{"formula": "ScWN3", "sg": "R3c", "case": "interstitial F", "xc": "r²SCAN", "remark": "with one N atom pushed out of its site", "volume occupied by a single inserted F atom [Å^3]": 14.7}
{"formula": "Pt₅Ge", "sg": "C2/m", "case": "fluorine at an interstitial site", "xc": "r²SCAN", "volume occupied by a single inserted F atom [Å^3]": 18.0, "net spin moment change of the simulation cell after inserting one fluorine atom [μB]": 0.00}
{"formula": "iridium pernitride", "sg": "P2₁/c", "case": "fluorine at an interstitial site", "xc": "r²SCAN", "volume occupied by a single inserted F atom [Å^3]": 13.0, "net spin moment change of the simulation cell after inserting one fluorine atom [μB]": 0.99}
{"formula": "In₂Se₂S", "sg": "I4₁md", "case": "fluorine at an interstitial site", "xc": "r²SCAN", "volume occupied by a single inserted F atom [Å^3]": -17.0, "net spin moment change of the simulation cell after inserting one fluorine atom [μB]": 0.00}
{"formula": "Fe2Co3", "sg": "I4/mmm", "case": "interstitial F", "xc": "r²SCAN", "volume occupied by a single inserted F atom [Å^3]": 14.0, "net spin moment change of the simulation cell after inserting one fluorine atom [μB]": 0.68}
{"formula": "Fe₂Pd", "sg": "Fd-3m", "case": "fluorine at an interstitial site", "xc": "r²SCAN", "volume occupied by a single inserted F atom [Å^3]": 15.7, "net spin moment change of the simulation cell after inserting one fluorine atom [μB]": 1.04}
{"formula": "Cd₂ZnTe₂Se", "sg": "Cmc2₁", "case": "fluorine at an interstitial site", "xc": "r²SCAN+rVV10", "volume occupied by a single inserted F atom [Å^3]": -0.3, "net spin moment change of the simulation cell after inserting one fluorine atom [μB]": 0.00}
{"formula": "SrGd₂O₄", "sg": "Pnma", "case": "fluorine at an interstitial site", "xc": "r²SCAN", "remark": "with one O atom pushed out of its site", "volume occupied by a single inserted F atom [Å^3]": 10.9}
{"formula": "Cd3BeSe4", "sg": "P-43m", "case": "interstitial F", "xc": "r²SCAN+rVV10", "volume occupied by a single inserted F atom [Å^3]": 10.4, "net spin moment change of the simulation cell after inserting one fluorine atom [μB]": 0.00}
{"formula": "Sn5Te7", "sg": "C2/m", "case": "interstitial F", "xc": "r²SCAN+rVV10", "volume occupied by a single inserted F atom [Å^3]": 75.3, "net spin moment change of the simulation cell after inserting one fluorine atom [μB]": 0.00}
{"formula": "Cu₃Ag", "sg": "P4/nmm", "case": "fluorine at an interstitial site", "xc": "r²SCAN", "volume occupied by a single inserted F atom [Å^3]": 24.1, "net spin moment change of the simulation cell after inserting one fluorine atom [μB]": 0.00}
{"formula": "GdYO2", "sg": "P63/mmc", "case": "interstitial F", "xc": "r²SCAN", "remark": "with one O atom pushed out of its site", "volume occupied by a single inserted F atom [Å^3]": 8.6}